With HSE06 on r²SCAN geometries, we obtain for crystalline silicon (Fd-3m) with 7.7×10²⁰ cm⁻³ of indium impurities occupying 1.56% of the lattice sites (periodically repeated neutral dopants, lattice constants fixed at the undoped r2SCAN values, no SOC) (remark: not checked against measurements) a valence band maximum relative to the Fermi level of 0.229 eV and a depth of the Fermi level below the CBM of 1.195 eV.

With LAK on r²SCAN geometries, we obtain for the P63mc phase of GaN incorporating 1.2×10²¹ Mg atoms per cm³ in place of 2.78% of its Ga atoms (periodically repeated neutral dopants, lattice constants fixed at the undoped r2SCAN values, no SOC) (remark: not checked against measurements) a rigid-band Fermi energy measured downward from the valence band edge of the dopant-free host at matched hole density of 0.159 eV and a Fermi-level DOS of the undoped crystal in the rigid-band approximation (RBA) at the same hole density p of 1.2e+22 per eV per cm³.

With LAK on r²SCAN geometries, we obtain for Ge-site-doped SiGe (F-43m) with 3.7×10²⁰ B atoms per cm³ (1.56% of that sublattice) (chemically ordered alloy, periodic neutral impurities, r2SCAN lattice of the undoped host, spin-orbit coupling neglected) (remark: not checked against measurements) a valence band maximum relative to the Fermi level of 0.184 eV and a depth of the Fermi level below the CBM of 1.284 eV.

With TASK on r²SCAN geometries, we obtain for P-site-doped InP (F-43m) with 6.1×10²⁰ Ge atoms per cm³ (3.12% of that sublattice) (neutral dopants in a periodic supercell, lattice constants fixed at the undoped r2SCAN+rVV10 values, without SOC) (remark: not checked against measurements) a Fermi level position below the valence band maximum of the undoped host at the same hole concentration with a jellium background of 0.182 eV.

With HSE06 on r²SCAN geometries, we obtain for GaAs (F-43m) with Zn on 3.7% of the Ga sites (8.1×10²⁰ cm⁻³) (periodic array of neutral dopants, at the undoped r2SCAN lattice, no spin-orbit coupling) (remark: not checked against measurements) a Fermi level position below the valence band maximum of the undoped host at the same hole concentration with a jellium background of 0.264 eV.

With HSE06 on r²SCAN geometries, we obtain for F-43m SiGe with [Ga_Si] = 1.5×10²¹ cm⁻³ (6.25% of Si sites) (chemically ordered alloy, periodic neutral impurities, r2SCAN lattice of the undoped host, spin-orbit coupling neglected) (remark: not checked against measurements) a valence band maximum relative to the Fermi level of 0.422 eV and a depth of the Fermi level below the CBM of 1.403 eV.

Calculations on hexagonal SiC (4H, P6₃mc) containing 7.6×10²⁰ Ga atoms/cm³ in place of 1.56% of the Si atoms (dopants: neutral and periodic, site: hexagonal, neighbors: 4 C, lattice: undoped r2SCAN, site symmetry: 3m, SOC: off) with TASK on r²SCAN geometries (remark: not checked against measurements; another form is close in energy, and other methods may prefer it) yield a rigid-band Fermi energy measured downward from the valence band edge of the dopant-free host at matched hole density of 0.138 eV and a Fermi-level DOS of the undoped crystal in the rigid-band approximation (RBA) at the same hole density p of 8.1e+21 per eV per cm³.

With LAK on r²SCAN geometries, we obtain for As-site-doped InAs (F-43m) with 5.6×10²⁰ Ge atoms per cm³ (3.12% of that sublattice) (neutral dopants in a periodic supercell, lattice constants fixed at the undoped r2SCAN+rVV10 values, without SOC) (remark: not checked against measurements) a rigid-band Fermi energy measured downward from the valence band edge of the dopant-free host at matched hole density of 0.176 eV and a Fermi-level DOS of the undoped crystal in the rigid-band approximation (RBA) at the same hole density p of 4.9e+21 per eV per cm³.

Calculations on crystalline germanium (Fd-3m) with 3.4×10²⁰ cm⁻³ of boron impurities occupying 0.781% of the lattice sites (non-SOC calculation, ordered array of neutral impurities, host at its undoped r2SCAN lattice constants, conduction band edge defined at L) with r²SCAN (remark: not checked against measurements) yield a Fermi level position below the valence band maximum of the undoped host at the same hole concentration with a jellium background of 0.214 eV.

With HSE06 on r²SCAN geometries, we obtain for InAs (F-43m) with Be on 6.25% of the In sites (1.1×10²¹ cm⁻³) (periodic array of neutral dopants, at the undoped r2SCAN+rVV10 lattice, no spin-orbit coupling) (remark: not checked against measurements) a Fermi level position below the valence band maximum of the undoped host at the same hole concentration with a jellium background of 0.299 eV.

Calculations on Ta-doped 2H-WSe2 (P63/mmc) with 4.17% of W sites substituted (6.7×10²⁰ cm⁻³) (ordered uncharged dopants in a bulk layered crystal, r2SCAN+rVV10-optimized lattice of the undoped material, spin-orbit effects ignored) with LAK on r²SCAN+rVV10 geometries (remark: not checked against measurements; the sampled k-points may miss some valleys) yield a Fermi level position below the valence band maximum of the undoped host at the same hole concentration with a jellium background of 0.302 eV.

With TASK on r²SCAN geometries, we obtain for hexagonal SiC (4H, P6₃mc) containing 3.8×10²⁰ Al atoms/cm³ in place of 0.781% of the Si atoms (dopants: neutral and periodic, site: hexagonal, neighbors: 4 C, lattice: undoped r2SCAN, site symmetry: 3m, SOC: off) (remark: not checked against measurements; another form is close in energy, and other methods may prefer it) a rigid-band Fermi energy measured downward from the valence band edge of the dopant-free host at matched hole density of 0.087 eV and a Fermi-level DOS of the undoped crystal in the rigid-band approximation (RBA) at the same hole density p of 6.5e+21 per eV per cm³.

With TASK on r²SCAN geometries, we obtain for F-43m 3C-SiC with B impurities filling 3.7% of the Si sites (N_B = 1.8×10²¹ cm⁻³) (periodically repeated neutral dopants, lattice constants fixed at the undoped r2SCAN values, no SOC) (remark: not checked against measurements) a rigid-band Fermi energy measured downward from the valence band edge of the dopant-free host at matched hole density of 0.187 eV and a Fermi-level DOS of the undoped crystal in the rigid-band approximation (RBA) at the same hole density p of 1.3e+22 per eV per cm³.

Calculations on F-43m InAs with [Ge_As] = 1.1×10²¹ cm⁻³ (6.25% of As sites) (neutral dopants in a periodic supercell, lattice constants fixed at the undoped r2SCAN+rVV10 values, without SOC) with HSE06 on r²SCAN geometries (remark: not checked against measurements) yield a valence band maximum relative to the Fermi level of 0.263 eV and a depth of the Fermi level below the CBM of 0.582 eV.

With LAK on r²SCAN geometries, we obtain for crystalline germanium (Fd-3m) with 3.4×10²⁰ cm⁻³ of aluminum impurities occupying 0.781% of the lattice sites (non-SOC calculation, ordered array of neutral impurities, host at its undoped r2SCAN lattice constants, conduction band edge defined at L) (remark: not checked against measurements) a Fermi level position below the valence band maximum of the undoped host at the same hole concentration with a jellium background of 0.208 eV.

With TASK on r²SCAN geometries, we obtain for Ge-site-doped SiGe (F-43m) with 2.2×10²⁰ B atoms per cm³ (0.926% of that sublattice) (chemically ordered alloy, periodic neutral impurities, r2SCAN lattice of the undoped host, spin-orbit coupling neglected) (remark: not checked against measurements) a rigid-band Fermi energy measured downward from the valence band edge of the dopant-free host at matched hole density of 0.153 eV and a Fermi-level DOS of the undoped crystal in the rigid-band approximation (RBA) at the same hole density p of 2.2e+21 per eV per cm³.

Calculations on crystalline germanium (Fd-3m) doped to 1.4×10²¹ cm⁻³ with substitutional boron (3.12 atomic percent) (non-SOC calculation, ordered array of neutral impurities, host at its undoped r2SCAN lattice constants, conduction band edge defined at L) with TASK on r²SCAN geometries (remark: not checked against measurements) yield a valence band maximum relative to the Fermi level of 0.532 eV and a depth of the Fermi level below the CBM of 1.238 eV.

Calculations on Si3Ge (P-4m2) with Al on 2.08% of the Si sites (7.5×10²⁰ cm⁻³) (ordered alloy, periodic array of neutral dopants, site beside 2 Si and 2 Ge, at the undoped r2SCAN lattice, site symmetry mm2, no spin-orbit coupling) with r²SCAN (remark: not checked against measurements; another form is close in energy, and other methods may prefer it) yield a valence band maximum relative to the Fermi level of 0.265 eV and a depth of the Fermi level below the CBM of 0.772 eV.

With TASK on r²SCAN+rVV10 geometries, we obtain for 2H-WSe2 (space group P63/mmc) doped with 2.0×10²¹ cm⁻³ phosphorus occupying 6.25% of the selenium sites (ordered uncharged dopants in a bulk layered crystal, r2SCAN+rVV10-optimized lattice of the undoped material, spin-orbit effects ignored) (remark: not checked against measurements; the sampled k-points may miss some valleys) a Fermi level position below the valence band maximum of the undoped host at the same hole concentration with a jellium background of 0.468 eV.

With HSE06 on r²SCAN geometries, we obtain for Si3Ge (P-4m2) with B on 4.17% of the Si sites (1.5×10²¹ cm⁻³) (ordered alloy, periodic array of neutral dopants, site beside 4 Si, at the undoped r2SCAN lattice, site symmetry -42m, no spin-orbit coupling) (remark: not checked against measurements; another form is close in energy, and other methods may prefer it) a valence band maximum relative to the Fermi level of 0.438 eV and a depth of the Fermi level below the CBM of 1.200 eV.

Calculations on SiGe (F-43m) with Al on 6.25% of the Ge sites (1.5×10²¹ cm⁻³) (ordered alloy, periodic array of neutral dopants, at the undoped r2SCAN lattice, no spin-orbit coupling) with r²SCAN (remark: not checked against measurements) yield a rigid-band Fermi energy measured downward from the valence band edge of the dopant-free host at matched hole density of 0.451 eV and a Fermi-level DOS of the undoped crystal in the rigid-band approximation (RBA) at the same hole density p of 5.5e+21 per eV per cm³.

With LAK on r²SCAN geometries, we obtain for F-43m InP with [Ge_P] = 1.2×10²¹ cm⁻³ (6.25% of P sites) (neutral dopants in a periodic supercell, lattice constants fixed at the undoped r2SCAN+rVV10 values, without SOC) (remark: not checked against measurements) a rigid-band Fermi energy measured downward from the valence band edge of the dopant-free host at matched hole density of 0.258 eV and a Fermi-level DOS of the undoped crystal in the rigid-band approximation (RBA) at the same hole density p of 7.5e+21 per eV per cm³.

With TASK on r²SCAN geometries, we obtain for GaN (P63mc) with Be on 2.08% of the Ga sites (9.2×10²⁰ cm⁻³) (periodic array of neutral dopants, at the undoped r2SCAN lattice, no spin-orbit coupling) (remark: not checked against measurements) a rigid-band Fermi energy measured downward from the valence band edge of the dopant-free host at matched hole density of 0.136 eV and a Fermi-level DOS of the undoped crystal in the rigid-band approximation (RBA) at the same hole density p of 1.1e+22 per eV per cm³.

With LAK on r²SCAN geometries, we obtain for Si-site-doped SiGe (F-43m) with 2.2×10²⁰ B atoms per cm³ (0.926% of that sublattice) (chemically ordered alloy, periodic neutral impurities, r2SCAN lattice of the undoped host, spin-orbit coupling neglected) (remark: not checked against measurements) a valence band maximum relative to the Fermi level of 0.133 eV and a depth of the Fermi level below the CBM of 1.235 eV.

With LAK on r²SCAN geometries, we obtain for GaAs (F-43m) with Cd on 1.56% of the Ga sites (3.4×10²⁰ cm⁻³) (periodic array of neutral dopants, at the undoped r2SCAN lattice, no spin-orbit coupling) (remark: not checked against measurements) a valence band maximum relative to the Fermi level of 0.132 eV and a depth of the Fermi level below the CBM of 1.492 eV.

With TASK on r²SCAN+rVV10 geometries, we obtain for Ta-doped 2H-WS2 (P63/mmc) with 2% of W sites substituted (3.7×10²⁰ cm⁻³) (ordered uncharged dopants in a bulk layered crystal, r2SCAN+rVV10-optimized lattice of the undoped material, spin-orbit effects ignored) (remark: not checked against measurements) a rigid-band Fermi energy measured downward from the valence band edge of the dopant-free host at matched hole density of 0.280 eV and a Fermi-level DOS of the undoped crystal in the rigid-band approximation (RBA) at the same hole density p of 2e+21 per eV per cm³.

With HSE06 on r²SCAN geometries, we obtain for Ge (Fd-3m) with B on 1.56% of the Ge sites (6.8×10²⁰ cm⁻³) (periodic array of neutral dopants, at the undoped r2SCAN lattice, no spin-orbit coupling, conduction band edge taken at L) (remark: not checked against measurements) a Fermi level position below the valence band maximum of the undoped host at the same hole concentration with a jellium background of 0.326 eV.

With TASK on r²SCAN geometries, we obtain for crystalline silicon (Fd-3m) with 3.9×10²⁰ cm⁻³ of gallium impurities occupying 0.781% of the lattice sites (periodically repeated neutral dopants, lattice constants fixed at the undoped r2SCAN values, no SOC) (remark: not checked against measurements) a valence band maximum relative to the Fermi level of 0.183 eV and a depth of the Fermi level below the CBM of 1.149 eV.

Calculations on In-site-doped InAs (F-43m) with 5.6×10²⁰ Mg atoms per cm³ (3.12% of that sublattice) (neutral dopants in a periodic supercell, lattice constants fixed at the undoped r2SCAN+rVV10 values, without SOC) with LAK on r²SCAN geometries (remark: not checked against measurements) yield a rigid-band Fermi energy measured downward from the valence band edge of the dopant-free host at matched hole density of 0.176 eV and a Fermi-level DOS of the undoped crystal in the rigid-band approximation (RBA) at the same hole density p of 4.9e+21 per eV per cm³.

Calculations on SiGe (F-43m) with In on 1.56% of the Ge sites (3.7×10²⁰ cm⁻³) (ordered alloy, periodic array of neutral dopants, at the undoped r2SCAN lattice, no spin-orbit coupling) with TASK on r²SCAN geometries (remark: not checked against measurements) yield a rigid-band Fermi energy measured downward from the valence band edge of the dopant-free host at matched hole density of 0.213 eV and a Fermi-level DOS of the undoped crystal in the rigid-band approximation (RBA) at the same hole density p of 2.7e+21 per eV per cm³.

With r²SCAN, we obtain for Ge (Fd-3m) with Ga on 0.463% of the Ge sites (2.0×10²⁰ cm⁻³) (periodic array of neutral dopants, at the undoped r2SCAN lattice, no spin-orbit coupling, conduction band edge taken at L) (remark: not checked against measurements) a Fermi level position below the valence band maximum of the undoped host at the same hole concentration with a jellium background of 0.153 eV.

With LAK on r²SCAN+rVV10 geometries, we obtain for 2H-WS2 (P63/mmc) with Nb on 12.5% of the W sites (2.3×10²¹ cm⁻³) (bulk layered crystal, periodic array of neutral dopants, at the undoped r2SCAN+rVV10 lattice, no spin-orbit coupling) (remark: not checked against measurements) a Fermi level position below the valence band maximum of the undoped host at the same hole concentration with a jellium background of 0.765 eV.